Calculated properties

FeCo₆Zn in #187
functional: r2SCAN
Bader volume averaged over Fe sites: 10.7 Å3
Bader volume averaged over Co sites: 11.2 Å3
Bader volume averaged over Zn sites: 11.1 Å3

Pr₄O₃Br₄ in #25
functional: r2SCAN
me* along c: 0.74 m₀
me* along a: 0.96 m₀
effective mass of electrons along the crystallographic b axis: 3.2 m₀

LaYNi₂B₂N₂ in #99
functional: r2SCAN
mean imaginary part of the interband dielectric function from 800 to 2500 nm: 15

Co₂AlSi₂ in #164
functional: r2SCAN
bulk modulus B: 197 GPa

SrAu₂Ga₂ in #129
functional: r2SCAN
σ_abs/V for a small spherical nanoparticle in water at λ = 400–700 nm: 22 μm²/μm³
σ_abs/V for a small spherical nanoparticle in water at λ = 700–1350 nm: 4.4 μm²/μm³

YScPdCu in #38
functional: r2SCAN
bulk modulus B: 86 GPa

Sr₄Zn₂Ga in #166
functional: r2SCAN
interband ε2 at 3 eV: 3.7
interband ε2 at 5 eV: 5.1

La₄CSe₂S in #10
functional: r2SCAN+rVV10
interband ε2 at 3 eV: 3.2
interband ε2 at 5 eV: 6.8